compound; case; functional; remark; difference between the polarities in the two interfaces' mean electron barrier (polarized up minus down) [eV]; voltage on the top electrode that makes both polarities equally stable (to first order) [V]
polar Pca2_1 HfO2(001) slab between the (110) faces of two molybdenum electrodes shorted together; 8 cation planes thick, bcc Mo strained to fit the film, abrupt single-domain model, polarization counted from cubic fluorite, with 1 O added for each outermost cation at its top interface; r²SCAN+rVV10; not checked against measurements; -0.43; 0.31